Ba3Sc2ZrO9 (P-3m1), neutral Ba vacancy (site 1 of 2), 30-atom cell, from the pure elements by DFT-PBEsol → formation energy 9.50 eV
ZrPd<sub>2</sub> (I4/mmm, No. 139), neutral Pd<sub>Zr</sub> center, Pd-rich limit, 27-atom supercell by DFT-r2SCAN (remark: doubtful: it includes the strain energy of another functional's geometry) → formation energy -1.03 eV
Cs<sub>2</sub>TcBr<sub>4</sub>I<sub>2</sub> (I4/mmm, No. 139), neutral V<sub>Tc</sub> center, 36-atom supercell, elemental reference states by DFT-HSE06 (remark: doubtful: it includes the strain energy of another functional's geometry) → formation energy 2.17 eV
In6P2AsSb3 (Pmm2), neutral In vacancy (site 2 of 6), 24-atom cell, from the pure elements by DFT-r2SCAN → formation energy 3.04 eV
Ir2RhNiAl4 (P4mm), neutral Al vacancy (next to 6 Al, 4 Ir and 4 Ni), 32-atom cell, from the pure elements by MACE-MPA-0 (machine-learned potential) → formation energy 2.57 eV
Si<sub>4</sub>GeSn<sub>3</sub> (P3m1, No. 156), neutral V<sub>Ge</sub> center, 32-atom supercell, elemental reference states by DFT-PBEsol → formation energy 1.17 eV
Pb<sub>7</sub>S<sub>3</sub>Se<sub>4</sub> (C2/m, No. 12), neutral V<sub>S</sub> center (site 2 of 2), 42-atom supercell, elemental reference states by DFT-PBEsol → formation energy 2.16 eV
InGaAl5P7 (R3m), neutral vacant Al site (site 2 of 5), 42-atom host supercell, chemical potentials taken from the elemental phases by DFT-PBEsol → formation energy 3.15 eV
Zr<sub>2</sub>V<sub>3</sub>W (R-3m, No. 166), neutral Zr<sub>V</sub> center, 24-atom supercell, elemental reference states by DFT-PBEsol → formation energy 0.77 eV
Cd<sub>6</sub>HgTe<sub>7</sub> (P1, No. 1), neutral H<sub>i</sub> center, 28-atom supercell, elemental reference states by DFT-PBEsol → formation energy 1.42 eV
Ac<sub>2</sub>MnNiO<sub>6</sub> (C2/m, No. 12), neutral V<sub>Ni</sub> center, 40-atom supercell, elemental reference states by DFT-PBEsol → formation energy 1.90 eV
Sc<sub>3</sub>HfPt<sub>12</sub> (P4/mmm, No. 123), neutral Pt<sub>Sc</sub> center (site 2 of 2), 32-atom supercell, elemental reference states by PET-OMat-S (machine-learned potential) → formation energy 4.36 eV
CsNa<sub>2</sub>As (Pmmn, No. 59), neutral V<sub>As</sub> center, 32-atom supercell, elemental reference states by DFT (LDA) (remark: doubtful: it includes the strain energy of another functional's geometry) → formation energy 2.47 eV
Zr<sub>2</sub>Ta<sub>4</sub>C<sub>5</sub>Si (Pm, No. 6), neutral V<sub>Ta</sub> center (6-fold site), 24-atom supercell, elemental reference states by rVV10 (remark: doubtful: it includes the strain energy of another functional's geometry) → formation energy 4.36 eV
LaNi<sub>4</sub>Cu (P-6m2, No. 187), neutral V<sub>Cu</sub> center, 36-atom supercell, elemental reference states by PET-OMat-S (machine-learned potential) → formation energy 0.69 eV
Sr2Pd3AgBi4 (P-4m2), neutral Pd vacancy (5-fold site), 30-atom cell, from the pure elements by DFT-HSE06 (remark: doubtful: it includes the strain energy of another functional's geometry) → formation energy 1.06 eV
β-PtO<sub>2</sub> (Pnnm, No. 58), neutral V<sub>Pt</sub> center, O-rich limit, 24-atom supercell by DFT-r2SCAN → formation energy 2.65 eV
Sr<sub>3</sub>CaAg<sub>4</sub> (P4/mmm, No. 123), neutral V<sub>Sr</sub> center (site 1 of 3), 32-atom supercell, elemental reference states by SCAN+rVV10 (remark: doubtful: it includes the strain energy of another functional's geometry) → formation energy 1.61 eV
Mg2CoWO6 (R3), neutral Li interstitial defect, 40-atom host supercell, chemical potentials taken from the elemental phases by DFT-PBEsol → formation energy -1.10 eV
Rb<sub>2</sub>NbBr<sub>4</sub>I<sub>2</sub> (I4/mmm, No. 139), neutral V<sub>Rb</sub> center, 36-atom supercell, elemental reference states by r²SCAN+SOC (remark: doubtful: it includes the strain energy of another functional's geometry) → formation energy 2.91 eV
Bi<sub>3</sub>AsS<sub>3</sub> (P2<sub>1</sub>/m, No. 11), neutral V<sub>As</sub> center, 28-atom supercell, elemental reference states by DFT (LDA) → formation energy 1.26 eV
Sr<sub>9</sub>In<sub>3</sub>O<sub>2</sub> (P-3m1, No. 164), neutral In<sub>Sr</sub> center (12-fold site), 28-atom supercell, elemental reference states by DFT-r2SCAN → formation energy 0.86 eV
Hf<sub>3</sub>ZrC<sub>2</sub>N<sub>2</sub> (P4mm, No. 99), neutral V<sub>Hf</sub> center (site 1 of 3), 32-atom supercell, elemental reference states by DFT (LDA) (remark: doubtful: it includes the strain energy of another functional's geometry) → formation energy 8.00 eV
MgAu6Ag (P-6m2), neutral Au vacancy (site 1 of 2), 24-atom cell, from the pure elements by r²SCAN+SOC (remark: doubtful: it includes the strain energy of another functional's geometry) → formation energy 0.64 eV
PtZn<sub>3</sub> (C2/m, No. 12), neutral Pt<sub>Zn</sub> center (site 3 of 3), Pt-rich limit, 32-atom supercell by BEEF-vdW (remark: doubtful: it includes the strain energy of another functional's geometry) → formation energy -0.93 eV
TaIrCo6 (P4/mmm), neutral Ta-on-Ir antisite, 32-atom cell, from the pure elements by DFT-r2SCAN → formation energy -0.39 eV
Pd<sub>9</sub>Sn<sub>2</sub>Bi (P4/mmm, No. 123), neutral Sn<sub>Pd</sub> center (site 3 of 4), 24-atom supercell, elemental reference states by DFT-HSE06 (remark: doubtful: it includes the strain energy of another functional's geometry) → formation energy 1.90 eV
Ba3Hf2ZrO9 (P-3m1), neutral O vacancy (next to 1 Hf and 1 Zr), 45-atom cell, from the pure elements by r²SCAN+D3(BJ)-ATM → formation energy 7.15 eV
SnPtS<sub>3</sub>Se (C2/m, No. 12), neutral S<sub>Se</sub> center, 48-atom supercell, elemental reference states by PET-OMAD-S (machine-learned potential) → formation energy -0.04 eV
MgCd5S2Te4 (Cm), neutral Mg interstitial, 24-atom cell, from the pure elements by DFT-r2SCAN → formation energy 0.76 eV
Zr<sub>5</sub>AlSn<sub>3</sub> (P6<sub>3</sub>/mcm, No. 193), neutral V<sub>Zr</sub> center (7-fold site), 36-atom supercell, elemental reference states by DFT-PBEsol → formation energy 2.51 eV
Nb2MoCN2 (P3m1), neutral vacant Mo site, 24-atom host supercell, chemical potentials taken from the elemental phases by TM (remark: doubtful: it includes the strain energy of another functional's geometry) → formation energy 5.50 eV